DFT results

| formula | symmetry | system | theory | result |
|---|---|---|---|---|
| KIrTe2 | P-3m1 | - | TM | heat of formation -0.56 eV atom⁻¹ |
| TiPd2 | I4/mmm | -3% uniaxial strain along [001], other dimensions held | HSE06 | calculated bandgap 0.00 eV |
| CaMgAu2Si | I-4m2 | - | PBEsol+D3 | volume per atom 19.8 Å3/atom |
| HgZn3STe3 | P3m1 | +2.4% biaxial strain in the (10-10) plane, other dimensions held | r2SCAN | min. optical phonon freq. at Γ (imag. as negative) 24.82 1/cm |